## Hf3Te2 (space group I4/mmm), sheet, 1 layer
LDA results
work function φ: 4.2 eV

## TaCo2Cu (space group P4/mmm), Zr substituting for Ta, 1 in 8
HSEsol results
remark: doubtful: the average over energy may be far from the value at the Fermi level itself, and can even change the other way
density of states N(E) averaged over approximately EF ± 0.4 eV: 0.134 states/eV per atom

## Ca₂AlGeAs (space group P-1), phosphorus on the arsenic site, 1-in-6 replacement
evGW0@r2SCAN results
computed widest band gap in the vicinity of the Fermi level: 0.569 eV
computed energy gap between occupied and unoccupied states: 0.569 eV

## Mg8Rh2Au (space group C2/m)
r2SCAN results
heat of formation: -0.4 eV per atom

## Ti₇WO₁₆ (space group P1)
SevenNet-0 (machine-learned potential) results
V/N: 10 Å³/atom

## Ta₁₅Ru (space group Pm-3m), neutral tantalum vacancy (site 2 of 4), supercell size: 32 atoms, chemical potential limit: Ru-rich
PBEsol results
formation energy: 2.3 eV

## Ba3Sc2NbO9 (space group P-3m1), neutral Ba vacancy (site 2 of 2), 30-atom cell, from the pure elements
BEEF-vdW results
remark: doubtful: it includes the strain energy of another functional's geometry
formation energy: 8.9 eV

## LaIrCoO₆ (space group P312)
r2SCAN results
heat of formation: -1.8 eV per atom

## IrCu₇ (space group Fm-3m), nickel on the copper site (next to 10 Cu and 2 Ir), 1-in-28 replacement
PBEsol results
density of states N(E) averaged over approximately EF ± 0.4 eV: 0.554 states/eV per atom

## Nb₂Ru(001) (space group I4/mmm), 19.1 Å thin film
PBEsol results
work function φ: 4.2 eV

## Ba₂AuSe (space group Cmcm)
PET-OMAD-S (machine-learned potential) results
lowest zone-centre optic mode frequency (negative when imaginary): 22.41 cm^-1

## FePd₂Ni₅(100) (space group I4/mmm), 5.5 Å thin film
MACE-MPA-0 (machine-learned potential) results
surface formation energy: 2.0 J/m2

## W₅MoIr₅Cu (space group Pm), neutral iridium-on-tungsten antisite (site 3 of 5), 24-atom supercell, elemental reference states
vdW-DF-C09 results
remark: doubtful: it includes the strain energy of another functional's geometry
formation energy: -0.1 eV

## WAlO4 (space group C2/m), P substituting for O (site 3 of 3), 1 in 24
PBE0 results
computed widest band gap in the vicinity of the Fermi level: 1.854 eV
computed energy gap between occupied and unoccupied states: 1.854 eV
total magnetization of the cell: 1 Bohr magnetons
maximum atom-resolved spin moment: 0.464 Bohr magnetons

## La2Lu2Te2SeS (space group P2/m)
r2SCAN results
bulk modulus K: 69 GPa

## MoPd₇ (space group Fmmm), zinc on the palladium site (next to 2 Mo and 10 Pd), 1-in-28 replacement
PBEsol results
remark: doubtful: it relaxed to a cell whose proportions differ from the given one's by over 8%
density of states N(E) averaged over approximately EF ± 0.4 eV: 0.958 states/eV per atom

## Ca₂Pt₂Pd₂P₃(100) (space group I-4m2), 8.2 Å thin film
r2SCAN results
density of states N(E) averaged over approximately EF ± 0.2 eV: 0.467 states/eV per atom

## Ni2CuAl3 (space group P4/mmm), (110) surface, 6.1 Å film
r2SCAN results
work function φ: 4.8 eV

## Ta2VW3 (space group P4/mmm), neutral O interstitial, 24-atom cell, from the pure elements
HSE06 results
remark: doubtful: it includes the strain energy of another functional's geometry
formation energy: -0.9 eV

## Cu2HgSiS4 (space group Pmn21), Mo substituting for Si, 1 in 4
r2SCAN+D3(BJ)-ATM results
ΔE_sub: 1.2 eV

## BaAuSbSe₃(010) (space group P2₁/m), 4.1 Å thin film
r2SCAN+SOC results
computed Eg: 0.6 eV

## HfZn₃Ga₃ (space group R-3m)
r2SCAN results
heat of formation: -0.2 eV per atom

## Sc₃Cu₂ (space group P4/mmm)
r2SCAN+D3(BJ)-ATM results
density of states N(E) averaged over approximately EF ± 0.2 eV: 0.951 states/eV per atom

## Zr10MoW (space group P-1)
SG4 results
density of states N(E) averaged over approximately EF ± 0.4 eV: 1.354 states/eV per atom

## Ti₁₂InSn₃ (space group Pmmm)
r2SCAN results
a-axis length: 5.229 Å
cell length b: 5.229 Å
lattice constant c: 10.46 Å

## V₂Co₂Zn(100) (space group P4/mbm), 10.1 Å thin film
r2SCAN results
remark: doubtful
surface formation energy: 2.5 J/m2

## TiVAs(100) (space group P4/nmm), 5.3 Å thin film
HSE06 results
computed Eg: 0.0 eV

## ZrRhAs(010) (space group Pnma), 3.9 Å thin film
WC results
work function φ: 4.2 eV

## HfPdNiAl (space group P63mc)
OFR2 results
remark: doubtful: it includes the strain energy of another functional's geometry
heat of formation: -0.7 eV per atom

## TiFe2Ga (space group Fm-3m), neutral Fe vacancy, 32-atom cell
r2SCAN+rVV10 results
remark: doubtful
density of states N(E) averaged over approximately EF ± 0.4 eV: 0.850 states/eV per atom
DOS spin polarization near EF: -40.53 %
total magnetization of the cell: 27.21 Bohr magnetons
maximum atom-resolved spin moment: 2.656 Bohr magnetons

## CdZn3S3Te (space group Cm)
PBEsol results
remark: doubtful: the gap is so narrow that the bands may be inverted
electron band mass: 0.12 m0

## Y₂Pt₂Sn (space group P4/mbm)
MACE-MPA-0 (machine-learned potential) results
bulk modulus K: 97 GPa